DFT results

With HSE06, we obtain for trigonal KPtAu<sub>3</sub>C<sub>6</sub>N<sub>6</sub> (P312) (remark: doubtful: a missing or small moment may come from starting with too little spin, or none) a calculated bandgap of 0.00 eV. Calculations on orthorhombic Au<sub>7</sub>Cu (Cmmm) with HISS (remark: doubtful: it relaxed to a cell whose proportions differ from the given one's by over 8%) yield a calculated bandgap of 0.00 eV. Calculations on rhombohedral Hg<sub>4</sub>SrAs<sub>2</sub> (R-3m) with HSE06 yield a calculated bandgap of 0.00 eV. Calculations on Hf3Pt2CoAl3 (P-62m) with HSE06 yield a calculated bandgap of 0.00 eV. With HSE06, we obtain for orthorhombic calcium orthostannate (Pbam) (+3% biaxial strain in the (010) plane, other dimensions held) a calculated bandgap of 4.12 eV. Measurements on unstrained Ca2SnO4 (Pbam) find a band gap of 5.05 eV. With HSE06, we obtain for monoclinic Hf<sub>2</sub>Ag<sub>2</sub>ZnF<sub>14</sub> (C2/m) (at 7.5 GPa) a calculated bandgap of 0.99 eV. With HISS, we obtain for orthorhombic ScKSnS<sub>4</sub> (Imma) a calculated bandgap of 1.70 eV. With r2SCAN, we obtain for rhombohedral KRuBi<sub>2</sub>O<sub>6</sub> (R3) a calculated bandgap of 0.00 eV. Calculations on trigonal HfSn<sub>3</sub>S<sub>6</sub>Se<sub>2</sub> (P3m1) with HSE06 yield a calculated bandgap of 1.13 eV. With PBEsol+DMFT, we obtain for triclinic MnCoPd<sub>2</sub>Ni<sub>8</sub> (P-1) (+1.6% biaxial strain in the (001) plane) a calculated bandgap of 0.00 eV. Calculations on TaV3B4 (Pm) with PBEsol yield a calculated bandgap of 0.00 eV. With HSE06+D3(BJ), we obtain for monoclinic C<sub>2</sub>As<sub>2</sub>F<sub>12</sub>N<sub>2</sub>Te<sub>4</sub> (P2<sub>1</sub>/c) (at 2 GPa) a calculated bandgap of 2.07 eV.